Formula & Symmetry & System & Method & Result \\
\hline
N4 Nb2 W1 Zr1 & P3m1, no. 156 & Mo dopant on a Nb site (site 1 of 2), 1/8 substitution & vdW-DF3-opt1 & density of states within about 0.4 eV of the Fermi level 0.322 states/eV per atom \\
Ag1 Al3 Ni2 & P4/mmm, no. 123 & neutral antisite Ni on the Ag sublattice, 24-atom supercell, referenced to the pure elements & MACE-MPA-0 (machine-learned potential) & formation energy -0.5 eV \\